Computed values

According to r2SCAN ΔSCF on r2SCAN+rVV10 geometries, a C atom (in C8H20N2OTa; bonded to N and 3 C) of the adsorbed product of the step O-Ta(NtBu)(NEt2)2* + H2O → O-Ta(NtBu)(NEt2)(OH)* + HNEt2 (earlier: Ta(NtBu)(NEt2)3 binds at O-H and loses NEt2 as HNEt2) on hydroxylated (-111) face of monoclinic-phase HfO2 bearing 2.3 terminal and 2.3 bridging OH groups per square nanometer (coverage 0.76 per nm²) (remark: not checked against measurements; the product may have lower forms) has a core-level C 1s binding-energy shift (relative to C bonded to N and 3 C in gaseous Ta(NtBu)(NEt2)3) of -0.17 eV, an initial-state part of the C 1s shift (relative to C bonded to N and 3 C in gaseous Ta(NtBu)(NEt2)3) of 0.78 eV and a final-state (screening) part of the C 1s shift (relative to C bonded to N and 3 C in gaseous Ta(NtBu)(NEt2)3) of -0.95 eV. At the RPBE ΔSCF on r2SCAN+rVV10 geometries level, a C atom (bonded to 3 H and C; one of 8 alike) of intact adsorbed Hf(OiPr)4 on Mo(110) (clean surface) (coverage 0.65 per nm²) (remark: not checked against measurements) shows a core-level C 1s binding-energy shift (relative to C bonded to 3 H and C in gaseous Hf(OiPr)4, after adding the adsorbate-free surface's work function) of -0.79 eV. At the PBEsol ΔSCF on r2SCAN+rVV10 geometries level, a C atom (in CH3AlCl; bonded to 3 H and Al) of reacted AlMe2Cl (split into CH3AlBrCl (with Br from the slab, with no bond to the surface) and CH3 (on Si)) on Br-covered Si(100)-p(2×1) with all dimers doubly occupied (one Br per dimer Si) (coverage 0.85 per nm²) (remark: not checked against measurements; other products may be lower) shows a chemical shift of the carbon 1s binding energy relative to carbon bound to 3 H and Al in vapour-phase dimethylaluminium chloride of -1.56 eV. At the r2SCAN ΔSCF on r2SCAN+rVV10 geometries level, a C atom (in C2H5; bonded to 3 H and C) of reacted AlEt3 (split into C4H10AlCl (with Cl from the slab, with no bond to the surface) and C2H5 (on Si)) on (100)-oriented Si0.5Ge0.5 in the 2×1 dimer reconstruction with one chemisorbed Cl at every dimer atom (coverage 0.82 per nm²) (remark: not checked against measurements; one random arrangement of the alloy; other products may be lower) shows a C 1s XPS chemical shift vs. C bonded to 3 H and one C in gaseous triethylaluminium of -0.63 eV, an initial-state C 1s core-level binding-energy shift (reference: C bonded to 3 H and C in gaseous AlEt3) of 1.08 eV and a final-state part of the C 1s XPS binding-energy shift relative to C bonded to 3 H and C in isolated AlEt3 of -1.71 eV. At the PBEsol ΔSCF on r2SCAN+rVV10 geometries level, a C atom (bonded to 2 H, C and Zn, and to Zr of the surface) of intact adsorbed ZnEt2 on hydroxylated monoclinic ZrO2(-111), with 4.5 bridging OH per nm² (coverage 0.75 per nm²) (remark: not checked against measurements; a bond of the surface opens) shows a ΔBE(C 1s) relative to C bonded to 2 H, C and Zn in gaseous ZnEt2 of -1.23 eV. At the PBEsol ΔSCF on r2SCAN+rVV10 geometries level, a C atom (in CO; bonded to O, and to 3 Pt of the surface) of the adsorbed product of the step Ni(CO)4 → Ni(CO)3* + CO* on Pt(111) (clean surface) (coverage 0.94 per nm²) (remark: not checked against measurements; the program warned about the relaxation's electronic state; the product may have lower forms) shows a C 1s CLS with the bare substrate's work function added, vs. gaseous Ni(CO)4 (C site bonded to O and Ni) of -2.29 eV. According to PBEsol ΔSCF on r2SCAN+rVV10 geometries, a C atom (bonded to 3 H and O) of intact adsorbed MeOH on hydroxyl-covered hexagonal La2O3(0001) bearing 10.0 OH groups per square nanometer (coverage 0.83 per nm²) (remark: not checked against measurements; one of several forms of this termination; the surface is metastable, as it has a lower form; a bond of the surface opens; a little less sure, as it converged slowly) has a shift in carbon 1s binding energy from that of C bonded to 3 H and O in methanol vapor of -2.12 eV. At the HSE06 ΔSCF on r2SCAN+rVV10 geometries level, a C atom (bonded to H and 2 C) of intact adsorbed hexafluoroacetylacetone (enol) on amorphous Al2O3 with 7.2 F per nm² (coverage 0.90 per nm²) (remark: not checked against measurements; one small patch, and a learned potential made the glass; the surface is metastable, as it has a lower form; less sure, as electrons probably drifted into a level that the hole pulls down) shows a shift in carbon 1s binding energy from that of carbon bonded to hydrogen and 2 carbon atoms in hexafluoroacetylacetone vapour of 0.17 eV. At the HSE06 ΔSCF on r2SCAN+rVV10 geometries level, a C atom (in C12H31AlN3; bonded to 2 H, N and C; C-N 1.45 Å, C-C 1.53 Å; one of 4 alike) of reacted Al(NEt2)3 (turned into C12H31AlN3 (with H from the slab, on O)) on α-cristobalite SiO2(101) with 4.9 single silanols per nm² (coverage 0.61 per nm²) (remark: not checked against measurements; other products may be lower) shows a core-level C 1s binding-energy shift (relative to C bonded to 2 H, N and C in gaseous Al(NEt2)3) of 0.08 eV. According to PBEsol ΔSCF on r2SCAN geometries, a C atom (bonded to 6 Ti at 2.01 to 2.16 Å; 4.1 Å from the defect's centre; 2.0 Å into the electrode from the electrode's outer plane) at F on C's site (2.1 Å into the electrode from the electrode's outer plane) in a stack of monoclinic HfO2(001) slab confined between the (001) faces of two Ti3AlC electrodes (remark: atoms' shifts narrowly missed their lab check; one small model of the interface; includes a wider rearrangement of the stack; the stack's own moments are left out) has a change in the same atom's C 1s binding energy on introducing the defect of 0.07 eV, an initial-state part of the defect-induced C 1s BE shift (same atom, with vs. without the defect) of 0.06 eV and a final-state component of the C 1s CLS vs. the same atom in the defect-free cell of 0.01 eV. According to r2SCAN ΔSCF on r2SCAN+rVV10 geometries, a C atom (in C2H6Ga; bonded to 3 H and Ga; C-Ga 1.94 Å) of reacted GaMe3 (split into C2H6Ga (on O) and CH3 (on Ga)) on bare β-Ga2O3(010) (coverage 0.73 per nm²) (remark: not checked against measurements; the surface is metastable, as it has a lower form; other products may be lower) has a C 1s core-level shift (CLS) referenced to C with 3 H and one Ga as bonded neighbors in the free TMGa molecule of -0.25 eV, a C 1s initial-state shift with respect to C bound to 3 H and Ga in the gas-phase GaMe3 molecule of 0.82 eV and a final-state relaxation contribution to the C 1s BE shift with respect to the C atom bonded to 3 H and Ga in the gas-phase TMG molecule of -1.07 eV. At the PBEsol ΔSCF on r2SCAN+rVV10 geometries level, a C atom (bonded to N and 2 C; C-N 1.36 Å, C-C 1.40 to 1.41 Å) of intact adsorbed benzotriazole on bare anatase TiO2(101) (coverage 0.86 per nm²) (remark: not checked against measurements) shows a core-level C 1s binding-energy shift (relative to C bonded to N and 2 C in gaseous benzotriazole, 1.38, 1.40 and 1.41 Å from its heavy neighbours) of -0.22 eV. At the HSE06 ΔSCF on r2SCAN+rVV10 geometries level, a C atom (in CH3Al; bonded to 3 H and Al) of the adsorbed product of the step AlMe2* → AlMe* + Me* (earlier: AlMe3 monomer dissociates at its bond to Me) on bare Ge(100) p(2×2) surface with tilted dimers (coverage 0.78 per nm²) (remark: not checked against measurements; the product may have lower forms) shows a C 1s core-electron binding energy shift (ΔCEBE) relative to C attached to 3 H and Al in an isolated Al(CH3)3 molecule of -1.25 eV. At the PBEsol ΔSCF on r2SCAN+rVV10 geometries level, a C atom (in C6H18N3Ti; bonded to 3 H and N; 2.9 Å above the adsorbate-free surface's top heavy atom) of reacted TiCp(NMe2)3 (split into C6H18N3Ti (on Si and Ti) and C5H5 (on Ti)) on bare C54-phase TiSi2(001) (coverage 0.64 per nm²) (remark: not checked against measurements; the thin slab distorts; the surface is metastable, as it has a lower form; other products may be lower) shows a core-level C 1s binding-energy shift (relative to C bonded to 3 H and N in gaseous TiCp(NMe2)3, after adding the adsorbate-free surface's work function) of -0.91 eV. At the RPBE ΔSCF on r2SCAN+rVV10 geometries level, a C atom (in C7H9; bonded to 2 H and 2 C) of the adsorbed product of the step Ru(EtCp)2 → Ru(EtCp)* + EtCp* on Ru(0001) (clean surface) (coverage 0.99 per nm²) (remark: not checked against measurements; the product may have lower forms) shows a core-level C 1s binding-energy shift (relative to C bonded to 2 H and 2 C in gaseous Ru(EtCp)2, after adding the adsorbate-free surface's work function) of -0.40 eV. According to r2SCAN ΔSCF on r2SCAN+rVV10 geometries, a C atom (in C8H26HfN4; bonded to 3 H and N; C-N 1.45 Å; one of 7 alike) of reacted Hf(NMe2)4 (turned into C8H26HfN4 (with H2 from the slab, on O)) on non-crystalline Ta2O5 carrying 4.7 OH per nm² of surface (coverage 0.79 per nm²) (remark: not checked against measurements; one small patch, and a learned potential made the glass; the surface is metastable, as it has a lower form; other products may be lower) has a C 1s CLS referenced to C bonded to 3 H and N in free Hf(NMe2)4, average of 8 like atoms of -0.09 eV, an initial-state effect on the C 1s CLBE shift, referenced to C bonded to 3 H and N in Hf(NMe2)4 vapor, mean over 8 such atoms of 0.76 eV and a relaxation part of the C 1s core-level binding-energy shift relative to C with 3 H and N neighbors in isolated gas-phase tetrakis(dimethylamino)hafnium, averaged over 8 such atoms of -0.85 eV.